DFT results

amorphous oxide of Ga and Zn in the atomic ratio 1:5, Zn atom (bonded to 4 O and 1 H; to 4 O without the defect; 1.95 Å from the defect) at an O vacancy with one H 2.6 Å away (charge -1; as H on metal; the missing O was bonded to 1 Ga and 2 Zn; the metals nearest to the vacant site are Zn at 1.4 Å, Zn at 1.5 Å, Zn at 1.8 Å, Ga at 2.5 Å and Zn at 2.9 Å) by r²SCAN (remark: such values missed their lab check; a learned potential made the glass; it may ionize in a larger cell; metals trap two of the electrons, and in HSE06 such forms are almost never as stable as charge +1) → C_Q(⁶⁷Zn) 15.8 MHz, η (EFG) 0.51
amorphous In-Ga-Zn oxide (In:Ga:Zn = 1:3:6), Zn atom (bonded to 4 O at 1.89 to 2.03 Å), defect-free, quenched sample 7 by r²SCAN (remark: such values missed their lab check; a learned potential made the glass) → C_Q(⁶⁷Zn) -19.0 MHz, η (EFG) 0.62
amorphous Ga-Zn oxide (Ga:Zn = 1:2), Zn atom (with a share of the trapped electrons; neighbours O at 1.98, 2.04 and 2.23 Å; nearest metal Zn at 2.34 Å; 4.12 Å from the defect) at interstitial H (charge -1; as a hydroxyl; nearest metals Zn at 2.2 Å, Zn at 2.4 Å, Zn at 2.4 Å, Zn at 2.4 Å and Zn at 2.7 Å) by LAK on r2SCAN geometries (remark: such values missed their lab check; a learned potential made the glass; metals trap two of the electrons, and in HSE06 such forms are almost never as stable as charge +1; includes a lasting rearrangement of the glass) → C_Q(⁶⁷Zn) 23.0 MHz, η (EFG) 0.85
amorphous phase of In-Ga-Zn-O with 5:1:6 cation stoichiometry, Zn atom (bonded to 5 O; 3.26 Å from the defect) at interstitial H (charge +1; as a hydroxyl; nearest metals In at 2.6 Å, In at 2.6 Å, Zn at 2.7 Å, Zn at 2.7 Å and In at 3.0 Å) by LAK on r2SCAN geometries (remark: such values missed their lab check; a learned potential made the glass; the sign means little, as η is near 1) → C_Q(⁶⁷Zn) -15.0 MHz